Calculated properties

DFT (r2SCAN) predicts that Al₄Ni₃Sc₂Si₆ (space group I4/mmm) has a mean atomic volume of 14.9 Å3/atom.